Computed values

| formula | system | theory | remark | E_TS − E_IS, with the reactants adsorbed separately as the initial state [eV] |
|---|---|---|---|---|
| reaction Ru(CH2CHCHCH2)(PhEt)* + O* → Ru(PhEt)* + CH2CHCHCH2O* on Ru(10-11) | PhEt: ethylbenzene | r2SCAN+rVV10//rev-vdW-DF2 | the same calculation in rev-vdW-DF2 missed its lab check; an adsorbate's ring lies on the surface, and has nearly left its metal; the barrier may be far too high, as the path may not begin at the reactant's lowest pose; an earlier saddle may be higher | 2.42 |
| CHCHCHCHCC* + O* → CCHCHCHCC* + OH* step on the (100) surface of Rh | - | RPBE//rev-vdW-DF2 | - | 0.89 |
| reaction ZrCp2* + H* → Zr(Cp)* + CpH* on Al-terminated D023-ZrAl3(110) | - | rev-vdW-DF2 | this method missed its lab check; the path may rise further; only an estimate, as no saddle converged | 1.30 |
| reaction Ni(tmeda)Cl* + Al(CH3)2Cl2* → Ni(tmeda)(CH3)Cl* + Al(CH3)Cl2* on Al-terminated NiAl(100) | tmeda: tetramethylethylenediamine | RPBE//rev-vdW-DF2 | - | 2.20 |
| reaction Ni(tmeda)Cl* + Al(CH3)2Cl2* → Ni(tmeda)(CH3)Cl* + Al(CH3)Cl2* on Al-terminated Ni2Al3(10-11) | tmeda: tetramethylethylenediamine | rev-vdW-DF2 | this method missed its lab check; the barrier may be far too high, as the path may not begin at the reactant's lowest pose; further bonds break past the saddle | 1.65 |
| the reaction CHCHCCH* + O* → CHCCHC* + OH* on Ir(100) | - | RPBE//rev-vdW-DF2 | - | 1.05 |
| SiH4* + I* → SiH3* + HI* over the Mo/Si-terminated (110) face of tetragonal MoSi2 | - | rev-vdW-DF2 | this method missed its lab check | 1.59 |
| CH3C(O)CHCHCHCH* + O* → CH2C(O)CHCHCHCH* + OH* step on the (111) surface of Pt | - | RPBE//rev-vdW-DF2 | the barrier may be too low, as DFT didn't follow the whole path | 1.39 |
| reaction Ru(Cp)* + H* → Ru* + CpH* on Al-terminated RuAl(100) | - | r2SCAN+rVV10//rev-vdW-DF2 | the same calculation in rev-vdW-DF2 missed its lab check; the saddle is only one stage's, and another may be higher; DFT didn't follow the whole path; the saddle is mainly another motion than the bond's breaking | 2.41 |
| reaction Al(CH3CH(CH2)CH3)2* + Ti(N(CH3)2)2Cl2* → Al(CH3CH(CH2)CH3)2Cl* + Ti(N(CH3)2)2Cl* on Al-terminated Al3Ti(110) | - | optB88-vdW//rev-vdW-DF2 | the same calculation in rev-vdW-DF2 missed its lab check; close to its periodic image, so may depend on the cell's size; only an estimate, as no saddle converged | 0.69 |
| reaction IrCl3* + H* → IrCl2* + HCl* on Si-terminated IrSi(011) (axes b < a < c) precovered with 12.7 H per nm² | in-plane cell area 1.57 nm² | RPBE//rev-vdW-DF2 | it may split as it lands; the layer rearranges into a higher form than its reference, and a lower one may exist; a lower path may have been missed | 0.91 |
| elementary step Si3H8(ads) + F(ads) → SiH3SiH2SiH2(ads) + HF(ads) on Si-terminated Mo3Si(110) at a precoverage of 14.8 F nm⁻² | in-plane cell area 1.35 nm² | RPBE//rev-vdW-DF2 | the surface itself rearranges; the layer rearranges into a lower form than its reference; it may split as it lands; the layer has a lower arrangement that the search missed; the barrier may be too high, as the path starts above the reactants' lowest state; the layer rearranges into a higher form than its reference, and a lower one may exist; may include a further rebuilding of the surface | 3.69 |
| reaction TaCp2(NH)* + H* → TaCp(NH)* + CpH* on N-terminated ε-TaN(10-11) | - | r2SCAN+rVV10//rev-vdW-DF2 | the same calculation in rev-vdW-DF2 missed its lab check; the barrier may be far too high, as the path may not begin at the reactant's lowest pose; the path's real top is probably higher; only an estimate, as no saddle converged | 2.42 |
| reaction Ti(CH3)Cl3* + Al* → Ti(CH3)Cl2* + AlCl* on Al-terminated γ-TiAl(110) precovered with 17.5 Al per nm² | in-plane cell area 1.37 nm² | rev-vdW-DF2 | this method missed its lab check on clean surfaces' barriers; only an estimate, as no saddle converged; the top lies below the separated reactants or products | -0.05 |
| surface reaction H2* + Cl* → HCl* + H* on the Hf/N-terminated HfN(100) surface | - | RPBE//rev-vdW-DF2 | freeing the products takes more than this barrier; the path's real top is probably higher; probably too high; only an estimate, as no saddle converged; a reactant or product has no intact minimum | 1.91 |
| conversion of adsorbed SiH4 and adsorbed iodine into adsorbed SiH3 and adsorbed HI on Si/Ti-terminated Ti5Si3(0001) | - | r2SCAN+rVV10//rev-vdW-DF2 | the same calculation in rev-vdW-DF2 missed its lab check; run without spin, with rev-vdW-DF2's change with spin added; the program warned about an electronic state; a much lower path may exist; the path's real top is probably higher; only an estimate, as no saddle converged | 3.38 |
| the reaction Si3H8* + Cl* → SiH3SiH2SiH2* + HCl* on Si-terminated PtSi(011) (axes b < a < c) precovered with 6.3 Cl per nm² | 1.58 nm² cell | r2SCAN+rVV10//rev-vdW-DF2 | the same calculation in rev-vdW-DF2 missed its lab check on clean surfaces' barriers; the layer rearranges into a higher form than its reference, and a lower one may exist | 1.61 |
| reaction WH2Cp2* + O* → WH2(Cp)* + cyclo[CH(O)CHCHCHCH]* on W(110) | - | optB88-vdW//rev-vdW-DF2 | the same calculation in rev-vdW-DF2 missed its lab check; an adsorbate's ring lies on the surface, and has nearly left its metal; the saddle is only one stage's, and another may be higher; a lower path, on which other bonds change too, may exist; DFT didn't follow the whole path | 2.20 |
| reaction Cu(iPr-amd)* + H* → Cu* + HiPr-amd* on Al/Cu-terminated η2-CuAl(001) (axes b < c < a) | HiPr-amd: N,N'-diisopropylacetamidine, iPr-amd: N,N'-diisopropylacetamidinate | rev-vdW-DF2 | this method missed its lab check | 1.36 |
| reaction of adsorbed Ni(tmeda)Cl2 with adsorbed Zn to give adsorbed Ni(tmeda)Cl and adsorbed ZnCl on Ni(111) | tmeda: tetramethylethylenediamine | rev-vdW-DF2 | this method missed its lab check; only an estimate, as no saddle converged | 0.21 |
| reaction Mo((CH3)3CN)2(N(CH3)2)2* + O* → Mo((CH3)3CN)2(CH3NCH2)(N(CH3)2)* + OH* on Mo(321) precovered with 7.8 O per nm² | in-plane cell area 1.67 nm² | rev-vdW-DF2 | this method missed its lab check on clean surfaces' barriers; the layer rearranges into a higher form than its reference, and a lower one may exist; it may split as it lands | 1.90 |
| reaction TiCpCl3* + H* → TiCl3* + CpH* on Si-terminated C54-TiSi2(111) precovered with 13.9 H per nm² | in-plane cell area 1.36 nm² | rev-vdW-DF2 | this method missed its lab check on clean surfaces' barriers; the surface itself rearranges; the barrier may be too high, as the path starts above the reactants' lowest state; the layer rearranges into a higher form than its reference, and a lower one may exist; may include a further rebuilding of the surface; only an estimate, as no saddle converged; further bonds break past the saddle | 3.83 |
| N2H4* + I* → NH2NH* + HI* step on the (111) surface of Cu | - | r2SCAN+rVV10//rev-vdW-DF2 | the same calculation in rev-vdW-DF2 missed its lab check; the path's real top is probably higher; a lower minimum lies just before the saddle; only an estimate, as no saddle converged | 1.85 |
| ZrCl4* + SiCl3* → ZrCl3* + SiCl4* on Si-terminated ZrSi2(021), indexed in the c < a < b setting | - | optB88-vdW//rev-vdW-DF2 | the same calculation in rev-vdW-DF2 missed its lab check; close to its periodic image, so may depend on the cell's size; a lower path, on which other bonds change too, may exist; further bonds break past the saddle | 1.51 |